Calculated properties

compound & symmetry & system & functional & EA [eV] \\
\hline
Sn2Ge4Se3Te3 (010) & Cm & 18.8-Å-thick slab & r²SCAN & 4.1 \\
ordered Si0.5Ge0.5 (0001) & R-3m & hydrogen-terminated film, 12.9 Å thick & GGA-PBE & 3.6 \\